DFT results

tetragonal PtY₂BaO₅ [P4/mbm], (100) surface plane, top layer Y, then 2 O, from the bulk band edges / DFT-HSE06 / E_vac − E_VBM: 4.39 eV
rutile germanium dioxide [P4₂/mnm], vacancy–Sb complex (V_O–Sb_Ge) / DFT-r2SCAN / (3+/+) level relative to the valence band maximum: 0.28 eV
Sb2O3 [Pccn], Sn on Sb's site / DD-RSH-CAM / (+/0) level relative to the valence band maximum: 0.96 eV / (+/0) level's depth below the conduction band minimum: 2.89 eV / (0/-) level relative to the valence band maximum: 1.24 eV / (0/-) level's depth below the conduction band minimum: 2.61 eV
tetragonal yttrium thiophosphate [I4₁/acd], Li interstitial, at the allowed chemical potentials that minimize its formation energy / r2SCAN with HSE06 band edges (remark: further charges may be stable) / formation energy with the Fermi level at midgap: 0.51 eV
C49 zirconium disilicide, (001) surface plane, top layer a half-occupied layer of ZrSi₂, then ZrSi₂ / DFT-r2SCAN / workfunction: 4.48 eV; vs expt.: ZrSi2 (Cmcm): work function = 3.9 eV (approximate mid-value of reported values)
monoclinic Al₂Cu₂Te₃S [C2], F-on-Te substitution, Wyckoff site 2a, x = 0, y = 0.73, z = 0 / r2SCAN+rVV10 with HSE06 band edges / (+/-) level relative to the valence band maximum: 1.21 eV / (+/-) level's depth below the conduction band minimum: 0.85 eV
tetragonal CuEuOSe [P4/nmm], (001) surface plane, top layer a half-occupied layer of Cu, then Se / DFT-r2SCAN / workfunction: 5.44 eV
TaRuAs [F-43m], Ta vacancy / r2SCAN with HSE06 band edges / (2-/3-) level relative to the valence band maximum: 1.08 eV / (2-/3-) level's depth below the conduction band minimum: 0.25 eV